Simulation summary

amorphous InGaZnO4 of low density (4.75 g/cm³), O atom (bonded to 1 Ga and 2 Zn; 3.67 Å from the defect) at interstitial H (charge -1; as a hydroxyl; nearest metals Zn at 2.5 Å, In at 2.9 Å, Ga at 3.3 Å, Ga at 3.4 Å and Zn at 3.6 Å) / HSE06 on r2SCAN geometries (remark: such values missed their lab check; a learned potential made the glass; it may ionize in a larger cell; metals trap two of the electrons, and in HSE06 such forms are almost never as stable as charge +1) / NQCC C_Q for ¹⁷O 4.68 MHz